{"formula": "Na2In2TeSe3", "sg": "C2, #5", "case": "on the lattice of Ag2In2TeSe3", "xc": "MACE-MPA-0 (machine-learned potential)", "lowest zone-center optical phonon frequency (negative if imaginary) [1/cm]": 25.15}